DFT results

When Ta$_3$NbCr$_2$N$_6$ (tantalum niobium chromium nitride) (P3) is calculated with DFT-PBEsol, the D$_{calc}$ is 10.81 g/cm3, the average nearest-neighbor distance ⟨d$_{NN}$⟩ is 2.006 Å, the cell length a is 5.084 Å, the lattice constant c is 5.652 Å, the mean separation ⟨d⟩ between niobium and its 3 closest neighbors is 2.131 Å and the mean separation ⟨d⟩ between chromium and its 3 closest neighbors is 1.990 Å.
We ran DFT-PBEsol on the NiAs-type MnSb (10$\bar{1}$0) surface (P6$_3$/mmc) (slab thickness = 10.6 Å) and found that its density of states N(E) averaged over approximately E$_F$ ± 0.2 eV is 0.558 states/eV per atom, its spin polarisation in the vicinity of the Fermi level is 5.77 % and its largest on-site spin moment is 3.371 μB.
When neutral antisite Nb on the Ta sublattice (NbTa) (site 2 of 2) in TaNbN$_2$ (tantalum niobium nitride) (Pmm2) (relative to the pure elements, supercell of 24 atoms) is calculated with PET-OMAD-S (machine-learned potential), the formation energy E$_f$ is 0.01 eV.
We ran vdW-DF2 on a two-dimensional structure of W$_2$MoS$_3$Se$_3$ (Cm) (2-layer) and found that its cleavage energy E$_{cl}$ is 0.31 J/m2.